Simulation summary

α-cristobalite SiO2(101) slab with 4.9 single Si–OH groups per square nanometer of surface, reaction O-H* + GeCl4 + MeNH2 → O-GeCl3* + MeNH2·HCl (first ligand exchange), cell area 1.63 nm² by rev-vdW-DF2//r2SCAN+rVV10 (remark: not checked against measurements) => co-adsorption energy of both molecules before reaction (negative if bound) -1.33 eV, reaction energy (from the separated reactants to the separated products) -0.42 eV, reaction energy (from the separated reactants to the separated products, at the best site found) -0.52 eV, reaction energy (from the separated reactants to the adsorbed products, before desorption) -1.74 eV, desorption energy of the gaseous product 1.32 eV